DFT results

- MoPAs in C2/m, no. 12: DFT-LDA electronic DOS in a window of about ±0.2 eV centered on the Fermi energy 0.272 states/eV per atom
- Ta$_{2}$TiSiC$_{4}$ in P3m1, no. 156, (11$\bar{2}$0) face, 4.9 Å thick: DFT (PBEsol) IP 4.26 eV
- UB$_{12}$ in Fm$\bar{3}$m, no. 225, (001) face, 7.4 Å thick: r2SCAN+rVV10 work function Φ 5.30 eV [experiment: UB12 (Fm-3m): work function 2.89 eV (extrapolated to 0 K from linear high-temperature dependence)]
- CaCu$_{3}$Sn$_{4}$O$_{12}$ in Im$\bar{3}$, no. 204, neutral O monovacancy, 40-atom simulation cell, with respect to the elemental phases: r2SCAN meta-GGA ΔE$_{f}$ 4.19 eV